{"compound": "gaseous HfF4(AsH3)", "system": "name: (arsine)tetrafluorohafnium", "method": "ωB97X-D3(BJ)", "θ_max(F–Hf–F) [°]": 116}